{"compound": "PbGe2Si5", "space_group": "R3m", "method": "SevenNet-l3i5 (machine-learned potential)", "atomic volume [Å^3/atom]": 23.9}
{"compound": "ZnSe", "space_group": "R3m", "method": "PBEsol", "lowest zone-center optical phonon frequency (negative if imaginary) [1/cm]": 32.24}
{"compound": "AlB4P4Sb", "space_group": "I-4", "method": "PBEsol", "static refractive index n(0) averaged over directions": 3.302}
{"compound": "CaRhP", "space_group": "P6_3/mmc", "method": "revTPSS", "remark": "doubtful: it includes the strain energy of another functional's geometry", "E_form [eV per atom]": -0.88}